UNi₅ (space group F-43m, #216) by r²SCAN => r.m.s. velocity on the Fermi surface 1.53 10⁵ m/s, plasma energy along the a direction 1.83 eV, unscreened plasma frequency along b 1.83 eV, intraband plasma frequency for c-axis polarisation 1.83 eV
Cs2Ni2C6O15 (space group R-3c) by r²SCAN+U => density 3.21 g cm⁻³
KCuU₂V₂O₁₂ (space group Pc, #7) by r²SCAN => high-frequency dielectric constant ε_∞ (r2SCAN) 4.98
BiMg4Al5Te10 (space group P1) by r²SCAN+rVV10 => net spin moment 0.00 μB/atom
Co2SiP (space group C2/m), (510) surface, no spin by r²SCAN => surface energy 1.65 J/m²
HfZr₃O₈(111) slab (space group P-42m, #111) by the study of adsorption in HSE06 (starting from r²SCAN's structures) (remark: on one of two sides that nearly tie) => HSE06 adsorption energy of F 0.89 eV
Zr5RuSb3 (space group P63/mcm) by r²SCAN => bulk elastic modulus 118 GPa
HgCdTe₂ (space group I-42m, #121) by r²SCAN+rVV10 => net spin moment 0.00 μB/atom